RPBE predicts that intergranular diffusion of Cr along the Σ5 (310)[001] symmetrical tilt boundary in fcc Au (remark: the same calculation in r2SCAN missed its lab check; may depend on the cell's width; metastable, as the host can rebuild around the defect) has a migration activation energy E<sub>m</sub> of interstitial(cy) Cr parallel to [001] of 0.41 eV and a migration activation energy E<sub>m</sub> of interstitial(cy) Cr parallel to [1-30] of 0.47 eV.